Calculated properties

Calculations on HfGeSi2O8 [I-4m2] (-3% biaxial strain in the (001) plane, other dimensions held) with LAK yield a computed smallest valence-to-conduction band gap at the same k-point of 3.265 eV.
Calculations on trigonal Au₄CuAgSn₆ [P3m1, no. 156] with PBEsol yield an a-axis lattice constant of 4.298 Å, a c-axis length of 16.32 Å, a density of 10.63 g cm⁻³ and an avg. NN distance rNN of 2.744 Å.
Calculations on tetragonal HfZrO₄ [I4₁/a, no. 88] with PBE yield a density of 8.112 g cm⁻³, an avg. NN distance rNN of 2.067 Å, an a-axis lattice constant of 5.104 Å and a c-axis length of 10.49 Å.
With PBEsol, we obtain for CdHgBe2S4 [P3m1] (+0.75% uniaxial strain along [0001]) a lowest zone-center optical phonon frequency (negative if imaginary) of 24.96 1/cm.